With PBEsol, we obtain for a neutral V vacancy (site 2 of 3) in HfV3O8 (space group Cm) (36-atom cell) a density of states within about 0.4 eV of the Fermi energy of 0.256 states/eV per atom, a spin polarization P close to the Fermi level of 69.42 %, a cell spin magnetic moment of 4 μ_B and a largest atomic spin magnetic moment of 0.713 μ_B.
With HSE06, we obtain for the neutral O interstitial in Sc3Ga (space group Pm-3m) (32 atoms/cell) a density of states within about 0.4 eV of the Fermi energy of 1.023 states/eV per atom.
Calculations on VMoNi14 (space group Imm2) with HSE06 yield a density of states within about 0.4 eV of the Fermi energy of 0.644 states/eV per atom and a mixing energy relative to VNi7 and MoNi7 in the P-6m2 structure of -3.213 meV/atom.
With TASK, we obtain for Al substituting for Ni (site 1 of 4) in Fe2PtNi2 (space group P4mm) (25% Al) a density of states within about 0.4 eV of the Fermi energy of 0.726 states/eV per atom, a spin polarization P close to the Fermi level of -55.05 %, a cell spin magnetic moment of 13.94 μ_B and a largest atomic spin magnetic moment of 3.172 μ_B.
With optPBE-vdW, we obtain for a Ga dopant on a Si site in Co2AlSi (space group Fm-3m) (site fraction 1/8) a density of states within about 0.4 eV of the Fermi energy of 0.482 states/eV per atom, a spin polarization P close to the Fermi level of 22.36 %, a cell spin magnetic moment of 8.256 μ_B and a largest atomic spin magnetic moment of 0.555 μ_B.
With PBEsol, we obtain for Hf2Ta2C3 (space group R3m) (remark: doubtful: the average over energy may be far from the value at the Fermi level itself, and can even change the other way) a density of states within about 0.4 eV of the Fermi energy of 0.422 states/eV per atom.
Calculations on a neutral C interstitial in AgCu6In (space group P-6m2) (24-atom cell) with r2SCAN+rVV10 yield a density of states within about 0.4 eV of the Fermi energy of 0.262 states/eV per atom.
With mBEEF, we obtain for In7Sn5 (space group Pmm2) a density of states within about 0.4 eV of the Fermi energy of 0.442 states/eV per atom.
With HSE06, we obtain for HfTa3Pt4Si4 (space group Pm) a density of states within about 0.4 eV of the Fermi energy of 0.374 states/eV per atom and a mixing energy relative to HfPtSi and TaPtSi in the Pnma structure of 7.179 meV/atom.
Calculations on PbO2 (space group Pnma) with PBEsol yield a density of states within about 0.4 eV of the Fermi energy of 0.582 states/eV per atom.
Calculations on a Zn dopant on a Ga site in Sc2AgGa (space group P4/mmm) (site fraction 1/8) with HSE06 yield a density of states within about 0.4 eV of the Fermi energy of 0.506 states/eV per atom.
Calculations on neutral antisite Sc on the Sr sublattice (site 2 of 2) in Sr3ScIn12 (space group P4/mmm) (32 atoms/cell) with PBEsol yield a density of states within about 0.4 eV of the Fermi energy of 0.519 states/eV per atom.